When K3AsS3 (P213, No. 198) is calculated with r2SCAN+rVV10, the 3p-projected electron count per K site in the occupied bands is 6.0, the DOS-weighted average of E − E_VBM over occupied K 3p states is -13.01 eV, the 4s-projected electron count per As site in the occupied bands is 1.7, the DOS-weighted average of E − E_VBM over occupied As 4s states is -10.18 eV, the 4p-projected electron count per As site in the occupied bands is 2.9 and the 3p-projected electron count per S site in the occupied bands is 5.0.

We ran r2SCAN on CeIr2Si (I41/amd, No. 141) and found that its 5d-projected electron count per Ce site in the occupied bands is 2.2, its occupied Ce 5d band center relative to the Fermi level is -3.05 eV, its 4f-projected electron count per Ce site in the occupied bands is 1.1, its occupied Ce 4f band center relative to the Fermi level is -0.64 eV, its 5d-projected electron count per Ir site in the occupied bands is 8.0 and its occupied Ir 5d band center relative to the Fermi level is -3.15 eV.

When SrCuGaAl (R3m, No. 160) is calculated with r2SCAN, the 3d-projected electron count per Cu site in the occupied bands is 9.7, the occupied Cu 3d band center relative to the Fermi level is -3.53 eV, the 4s-projected electron count per Ga site in the occupied bands is 1.3, the occupied Ga 4s band center relative to the Fermi level is -6.24 eV, the 4p-projected electron count per Ga site in the occupied bands is 2.7 and the occupied Ga 4p band center relative to the Fermi level is -2.58 eV.

When γ-Sr3WO6 is calculated with r2SCAN, the 5d-projected electron count per W site in the occupied bands is 3.0, the DOS-weighted average of E − E_VBM over occupied W 5d states is -3.87 eV, the 2p-projected electron count per O site in the occupied bands is 5.1 and the DOS-weighted average of E − E_VBM over occupied O 2p states is -1.77 eV.